Calculated properties

Task: estimate the r²SCAN+D3(BJ)-ATM+SOC result for neutral Vac_Hf in AgHf2Nb in P4/mmm (32-atom host supercell).
Answer: average DOS within approximately ±0.4 eV of the Fermi level 0.968 states/eV per atom

Task: estimate the DFT (r2SCAN) result for MgRh2Al in Fm-3m.
Answer: length of lattice vector a 6.043 angstrom, crystal density 7.740 g/cm3, avg. NN distance rNN 2.617 angstrom and mean nearest-neighbour (NN) distance of aluminum for a coordination number of 8 2.617 angstrom

Task: estimate the PET-OMat-S (machine-learned potential) result for neutral Se_i in MnSe in I-4m2 (selenium-rich, 32 atoms/cell) (remark: doubtful).
Answer: formation enthalpy 1.0 eV

Task: estimate the r²SCAN+rVV10 result for GeSb2Te4 in Pbam (remark: doubtful: the gap is so narrow that the bands may be crossed or inverted).
Answer: computed minimum vertical band gap 0.276 eV

Task: estimate the MS-PBEl result for Ge2TaZr2(100) in P4/mbm (t_film = 6.9 Å).
Answer: computed band-gap energy 0.0 eV

Q: What does MACE-MPA-0 (machine-learned potential) give for IrNiY2 in Amm2?
A: The heat of formation is -0.6 eV/atom.

Task: estimate the DFT (r2SCAN) result for Sn substituting for Te in wurtzite CdTe in P63mc (1 in 18).
Answer: total spin moment ms of the cell 2 μ_B and largest on-site spin moment 0.435 μ_B

Task: estimate the MVS result for CuFe2Hf3(110) in P4/mmm (t_film = 10.9 Å).
Answer: average DOS within approximately ±0.2 eV of the Fermi level 0.695 states/eV per atom

Q: What does DFT (r2SCAN) give for neutral Ga_Se (site 4 of 7) in a sheet of Ga2In6Se7Te (32-atom host supercell) (remark: doubtful)?
A: The computed largest spacing between adjacent energy levels near the Fermi level is 0.728 eV.

Task: estimate the DFT (r2SCAN) result for Co2Cu7Pt3 in Cmmm.
Answer: heat of formation -0.1 eV/atom

Q: What does HSE06+D3(BJ) give for Se_Te (site 1 of 6) in Bi2SbScTe6 in Pm (1/24 substitution)?
A: The substitution energy E_sub is -0.5 eV.

Q: What does DFT (r2SCAN) give for CHf2Mg(11-20) in R-3m (t_film = 9.8 Å)?
A: The work function φ is 3.4 eV.

Q: What does DFT (PBEsol) give for ilmenite-type GeO3Zn in R-3?
A: The heat of formation is -1.7 eV/atom.

Task: estimate the DFT (r2SCAN) result for TaVMo in Imma.
Answer: crystal density 11.40 g/cm3, avg. NN distance rNN 2.709 angstrom, length of lattice vector a 5.133 angstrom, lattice parameter b 5.142 angstrom, c lattice constant 7.236 angstrom and mean nearest-neighbour (NN) distance of vanadium for a coordination number of 6 2.566 angstrom

Experiment gives WSi2 (hexagonal, P6222) a band gap of 0.4 eV (film, thermal gap from intrinsic region above 800 K, metastable phase, sheet resistivity vs temperature).
Task: estimate the hybrid DFT (HSE06) result for Cr substituting for W in hexagonal WSi2 in P6222 (1 in 9).
Answer: computed largest spacing between adjacent energy levels near the Fermi level 0.458 eV and computed electronic gap between occupied and empty levels 0.458 eV

Task: estimate the DFT (LDA) result for neutral Vac_Pt (12-fold site) in BiInPt5 in P4/mmm (28-site supercell, all Δμ = 0 relative to the elemental phases) (remark: doubtful: it includes the strain energy of another functional's geometry).
Answer: formation enthalpy 1.0 eV

Q: What does rMS-RPBEl give for a two-dimensional (2D) nanosheet of Mo2Se3Te in Pm (2 monolayers)?
A: The average DOS within approximately ±0.2 eV of the Fermi level is 0.168 states/eV per atom.

Q: What does DFT (PBEsol) give for a (110) film of PdCd (about 11 Å thick)?
A: The average DOS within approximately ±0.2 eV of the Fermi level is 0.422 states/eV per atom.

Task: estimate the PBEsol+D3(BJ) result for AlCdSbSe in R3m.
Answer: computed largest spacing between adjacent energy levels near the Fermi level 0.495 eV and computed electronic gap between occupied and empty levels 0.495 eV

Task: estimate the DFT (r2SCAN) result for SSc(10-10) in P6_3/mmc (t_film = 12.3 Å).
Answer: average DOS within approximately ±0.2 eV of the Fermi level 0.597 states/eV per atom

Q: What does PBEsol+D3(BJ) give for the (001) surface of CsAuSe3 in C2/c (14.1 Å film)?
A: The computed minimum vertical band gap is 1.575 eV.

Q: What does hybrid DFT (HSE06) give for AgAu2Pd4 in P1?
A: The average DOS within approximately ±0.4 eV of the Fermi level is 0.643 states/eV per atom.

Q: What does DFT (PBEsol) give for Ge substituting for Al in Cu3Al in Pm-3n (1 in 8)?
A: The average DOS within approximately ±0.4 eV of the Fermi level is 0.247 states/eV per atom.

Q: What does SG4 give for Li2Se2Sr in P-3m1?
A: The Debye temperature (elastic) is 308.9 K.